{"formula": "MgAl2SiN4", "sg": "Pc", "xc": "GW (G0W0@r2SCAN)", "calculated bandgap [eV]": 6.2}
{"formula": "O3-LiMoO2", "xc": "r2SCANh", "calculated bandgap [eV]": 0.0}
{"formula": "bismuth iron oxide (BiFe3O6)", "sg": "R-3, no. 148", "xc": "r2SCAN+U+rVV10", "calculated bandgap [eV]": 2.2}
{"formula": "MnNiGa", "sg": "I4mm", "xc": "r²SCAN", "calculated bandgap [eV]": 0.0}
{"formula": "thallium silver selenide (TlAgSe)", "sg": "P4/nmm, no. 129", "xc": "HSE06 with spin-orbit coupling", "calculated bandgap [eV]": 0.8}
{"formula": "rock-salt MgO", "case": "nonmagnetic calculation", "xc": "r2SCAN+U+rVV10", "calculated bandgap [eV]": 5.7, "experiment": "MgO (cubic, Fm-3m): band gap = 7.5 eV"}
{"formula": "iron selenide (FeSe2)", "sg": "P-3m1, no. 164", "xc": "r2SCAN+rVV10", "calculated bandgap [eV]": 0.0, "experiment": "FeSe2 (Pnnm): band gap = 0.9 eV"}
{"formula": "thallium oxide (Tl2O3)", "sg": "R-3, no. 148", "xc": "HSE06 with spin-orbit coupling", "calculated bandgap [eV]": 0.1, "experiment": "Tl2O3 (avicennite, Ia-3): band gap = 1.6 eV"}
{"formula": "cesium vanadium tungsten oxide (CsVWO6)", "sg": "Cc, no. 9", "xc": "HSE06", "calculated bandgap [eV]": 4.1}
{"formula": "iron gallium oxide (Fe3GaO6)", "sg": "Pna21, no. 33", "xc": "HSE06", "calculated bandgap [eV]": 3.2}
{"formula": "rubidium copper cobalt oxide (RbCuCoO2)", "sg": "R3m, no. 160", "xc": "r2SCAN+U", "calculated bandgap [eV]": 0.0}
{"formula": "magnesium cadmium silicide (MgCdSi)", "sg": "F-43m, no. 216", "xc": "r²SCAN", "calculated bandgap [eV]": 0.0}
{"formula": "Ba2GeTe2Se2", "sg": "Pnma, no. 62", "xc": "G0W0 with spin-orbit coupling", "calculated bandgap [eV]": 2.2}
{"formula": "copper selenide (Cu5Se3)", "sg": "Pmmn, no. 59", "xc": "HSE06+D3", "calculated bandgap [eV]": 0.0}
{"formula": "copper niobium platinum sulfide (CuNbPtS4)", "sg": "I-4, no. 82", "xc": "HSE06", "calculated bandgap [eV]": 1.3}
{"formula": "CdBe2O3", "sg": "Pm", "xc": "r²SCAN", "calculated bandgap [eV]": 0.4}